Calculated properties

| formula | space group | system | functional | remark | result |
|---|---|---|---|---|---|
| alpha-gallia | - | Mg-for-Ga substitution, 1E20 defects/cc, defect charge -1, free-carrier scattering off | HSE06 (partly with r2SCAN force constants) + T-matrix and Boltzmann transport | the same calculation in r2SCAN missed its lab check on dopants that give free carriers; the defect's scattering is probably a little low | average defect scattering rate of 1.5 THz phonons from the force-constant difference alone 0.054 ns⁻¹; average defect scattering rate of 2 THz phonons from the force-constant difference alone 0.23 ns⁻¹; average defect scattering rate of 3 THz phonons from the force-constant difference alone 1.9 ns⁻¹; average defect scattering rate of 4 THz phonons from the force-constant difference alone 10 ns⁻¹; average defect scattering rate of 6 THz phonons from the force-constant difference alone 11 ns⁻¹; average defect scattering rate of 8 THz phonons from the force-constant difference alone 35 ns⁻¹ |
| 4H-SiC | P63mc | In on C's site, 4H polytype, hexagonal (h) C site, charge +1, 2 unpaired electrons, no free-carrier scattering, 1e20 defects/cm³ | HSE06 (partly with r2SCAN force constants) + T-matrix and Boltzmann transport | the same calculation in r2SCAN missed its lab check on dopants that give free carriers; the defect's scattering is probably a little low; leaves out scattering by the defect's spin or reorientation; from a small supercell, whose images affect the defect strongly | average defect scattering rate of 2 THz phonons from the force-constant difference alone 0.63 ns⁻¹; average defect scattering rate of 3 THz phonons from the force-constant difference alone 3.6 ns⁻¹; average defect scattering rate of 4 THz phonons from the force-constant difference alone 14 ns⁻¹; average defect scattering rate of 6 THz phonons from the force-constant difference alone 310 ns⁻¹; average defect scattering rate of 8 THz phonons from the force-constant difference alone 220 ns⁻¹; average defect scattering rate of 12 THz phonons from the force-constant difference alone 140 ns⁻¹ |
| carbon (C) | Fd3̄m, cubic | interstitial H, neutral charge state, 1 unpaired electron, defect concentration 1 × 10²⁰ cm⁻³ | PBEsol (partly with r2SCAN force constants) + T-matrix and Boltzmann transport | the same calculation in r2SCAN missed its lab check; leaves out scattering by the defect's spin or reorientation; from a small supercell, whose images affect the defect strongly | average defect scattering rate of 4 THz phonons from the force-constant difference alone 0.068 ns⁻¹; average defect scattering rate of 6 THz phonons from the force-constant difference alone 0.38 ns⁻¹; average defect scattering rate of 8 THz phonons from the force-constant difference alone 1.4 ns⁻¹; average defect scattering rate of 12 THz phonons from the force-constant difference alone 12 ns⁻¹; average defect scattering rate of 16 THz phonons from the force-constant difference alone 70 ns⁻¹; average defect scattering rate of 24 THz phonons from the force-constant difference alone 46 ns⁻¹ |
| wurtzite ZnO | P63mc | Zr on Zn's site, charge +2, no free-carrier scattering, 1e20 defects/cm³ | PBEsol (partly with r2SCAN force constants) + T-matrix and Boltzmann transport | the same calculation in r2SCAN missed its lab check on dopants that give free carriers; the defect's scattering is probably a little low; the change in the bonds probably reaches beyond the atoms calculated | average defect scattering rate of 1.5 THz phonons from the force-constant difference alone 45 ns⁻¹; average defect scattering rate of 2 THz phonons from the force-constant difference alone 46 ns⁻¹; average defect scattering rate of 3 THz phonons from the force-constant difference alone 39 ns⁻¹; average defect scattering rate of 4 THz phonons from the force-constant difference alone 31 ns⁻¹ |
| alpha-aluminium oxide | - | Hf-for-Al substitution, neutral charge state, 1 unpaired electron, defect concentration 1 × 10²⁰ cm⁻³ | r2SCAN + T-matrix and Boltzmann transport | this method missed its lab check; leaves out scattering by the defect's spin or reorientation | average defect scattering rate of 2 THz phonons from the force-constant difference alone 0.27 ns⁻¹; average defect scattering rate of 3 THz phonons from the force-constant difference alone 1.3 ns⁻¹; average defect scattering rate of 4 THz phonons from the force-constant difference alone 4.4 ns⁻¹; average defect scattering rate of 6 THz phonons from the force-constant difference alone 39 ns⁻¹; average defect scattering rate of 8 THz phonons from the force-constant difference alone 100 ns⁻¹; average defect scattering rate of 12 THz phonons from the force-constant difference alone 120 ns⁻¹ |